crystal, case, method, remark, lowest principal value of the static dielectric constant κ, principal static dielectric constant ε2 (ε1 ≤ ε2 ≤ ε3), largest principal static dielectric constant
rutile TiO2 with 1 Be for Ti and 2 Ta for Ti in 8 formula units, "lowest arrangement found, stress-free, space group Cm, the ideal rutile cell's axes a ≤ b, single domain at 0 K and fixed strain", PBEsol, "the same calculation in r2SCAN+rVV10 missed its lab check; the rutile cell is partly reconstructed; the cell is polar, so this may be a frozen ferroelectric's response; undoped rutile TiO2 comes out much too soft", 51.9, 59.0, 103
perovskite (CaTiO3)_8 containing 1 substitutional Hf at Ti positions, "stress-free, space group P1, pseudocubic axes a ≤ b ≤ c, single domain at 0 K and fixed strain", r2SCAN+rVV10 with PBEsol's Born charges and ε∞, "this method missed its lab check; functionals disagree on how polar it is; the cell is polar, so this may be a frozen ferroelectric's response; r2SCAN+rVV10 overestimates undoped CaTiO3's permittivity", 123, 140, 188
Be-substituted rocksalt MgO (1 Be_Mg per 16-f.u. cell), "(001) film at -2% biaxial strain, space group Cm, pseudocubic axes a ≤ b, single domain at 0 K and fixed strain", LDA, "the same calculation in r2SCAN+rVV10 missed its lab check; r2SCAN+rVV10 misses the rise in permittivity seen in real (Be,Mg)O films", 9.32, 10.2, 12.2
"TiO2:Al,Cl (rutile, 1 Al_Ti + 1 Cl_O in 8 f.u.)", "lowest-energy config. found, zero-stress cell, s.g. Cm, ideal-rutile axes a ≤ b, monodomain, const. strain, 0 K", LDA, "the same calculation in r2SCAN+rVV10 missed its lab check; the cell is polar, so this may be a frozen ferroelectric's response; undoped rutile TiO2 comes out much too soft", 41.2, 97.8, 98.3
perovskite SrTiO3, "(110) film clamped to the lattice of SrNbO3, space group Cc, pseudocubic axes a ≤ b, single domain at 0 K and fixed strain", PBEsol, "the same calculation in r2SCAN+rVV10 missed its lab check; the cell is polar, so this may be a frozen ferroelectric's response; omits the quantum motion that keeps real SrTiO3 non-polar", 44.1, 72.7, 104
La/Al co-doped SrTiO3 perovskite (1 La replacing Sr and 1 Al replacing Ti per 4 f.u.), "most stable configuration considered, (110) epilayer with 0% biaxial strain, P1 symmetry, pseudocubic axes ordered so that a ≤ b, one domain, fixed cell, 0 K", LDA, "the same calculation in r2SCAN+rVV10 missed its lab check; for one orientation of the dopants; the cell is polar, so this may be a frozen ferroelectric's response; omits the quantum motion that keeps real SrTiO3 non-polar", 48.2, 79.0, 131
rutile TiO2 with 1 Al for Ti and 1 Ta for Ti in 8 formula units, "lowest arrangement found, (110) film clamped to the lattice of MoO2, space group Cm, the ideal rutile cell's axes a ≤ b, single domain at 0 K and fixed strain", r2SCAN+rVV10 with PBEsol's Born charges and ε∞, "this method missed its lab check; for one orientation of the dopants; the cell is polar, so this may be a frozen ferroelectric's response; undoped rutile TiO2 comes out much too soft", 38.0, 61.8, 79.3
oxygen-deficient Al-doped rutile TiO2 (2 Ti-site Al and 1 O vacancy in 8 f.u.), "lowest arrangement found, (100) film at 0% biaxial strain, space group Cm, the ideal rutile cell's axes, single domain at 0 K and fixed strain", LDA, the same calculation in r2SCAN+rVV10 missed its lab check; undoped rutile TiO2 comes out much too soft, 27.8, 34.4, 67.4
"TiO2:Sn (rutile, 1 Sn_Ti in 8 f.u.)", "pseudomorphic (101) film on IrO2, single-domain P-1 phase, ideal rutile frame, at 0 K and constant strain", r2SCAN+rVV10 with PBEsol's Born charges and ε∞, this method missed its lab check; a very soft mode makes the permittivity uncertain normal to the film; for one orientation of the dopants; undoped rutile TiO2 comes out much too soft, 153, 182, 2040
rutile TiO2 with 1 Ba for Ti and 2 F for O in 8 formula units, "lowest arrangement found, stress-free, space group Imm2, the ideal rutile cell's axes a ≤ b, single domain at 0 K and fixed strain", LDA, the same calculation in r2SCAN+rVV10 missed its lab check; the rutile cell is partly reconstructed; undoped rutile TiO2 comes out much too soft, 12.6, 26.7, 45.8
Ruddlesden-Popper Ca2ZrO4, "(001) film at 0% biaxial strain, space group Pbca, the ideal Ruddlesden-Popper cell's axes a ≤ b, single domain at 0 K and fixed strain", LDA, not checked against measurements, 15.0, 23.0, 24.2
rutile cell of 8 TiO2 formula units in which 2 Y and 1 W occupy Ti sites, "most stable configuration found, fully relaxed cell, orthorhombic Imm2, parent rutile axes with a ≤ b, monodomain, constant strain, T = 0 K", r2SCAN+rVV10 with PBEsol's Born charges and ε∞, "this method missed its lab check; the cell is polar, so this may be a frozen ferroelectric's response; undoped rutile TiO2 comes out much too soft", 18.2, 38.1, 79.7
(110)-oriented TiO2/GeO2 superlattice in the rutile structure, "2 and 2 cation planes in turn, stress-free, space group Pmma, the ideal rutile cell's axes a ≤ b, single domain at 0 K and fixed strain", PBEsol, the same calculation in r2SCAN+rVV10 missed its lab check; the soft mode is very sensitive to the pseudopotentials; undoped rutile TiO2 comes out much too soft, 30.0, 56.5, 474
SrSnO3 with the perovskite structure, "film orientation (001), biaxial strain +3%, space group Pnma (No. 62), pseudocubic frame with a ≤ b, single domain, temperature 0 K, constant strain", PBEsol, not checked against measurements, 17.0, 19.0, 23.2
perovskite (CaTiO3)_8 containing 3 substitutional Hf at Ti positions, "single SQS cell clamped at its stress-free shape and volume, P1 space group, pseudocubic setting with a ≤ b ≤ c, one domain, T = 0 K", r2SCAN+rVV10 with PBEsol's Born charges and ε∞, "this method missed its lab check; the cell is polar, so this may be a frozen ferroelectric's response; r2SCAN+rVV10 overestimates undoped CaTiO3's permittivity", 43.4, 73.1, 96.4
rutile TiO2 with 2 Al for Ti and 1 O vacancy in 16 formula units, "lowest arrangement found, (110) film strained 50% of the way to the lattice of IrO2, space group Cm, the ideal rutile cell's axes a ≤ b, single domain at 0 K and fixed strain", LDA, "the same calculation in r2SCAN+rVV10 missed its lab check; the rutile cell can't hold a distortion that may lower it; for one orientation of the dopants; the cell is polar, so this may be a frozen ferroelectric's response; undoped rutile TiO2 comes out much too soft", 65.3, 76.5, 101